Computed values

PBE0-D3(BJ) run on gaseous SMe2 finished: S-C bond length (central atom to ligand) = 1.796 angstrom, intrinsic atomic orbital charge on the central S = 0.11 e, central-atom S charge from Bader charge analysis = 0.03 e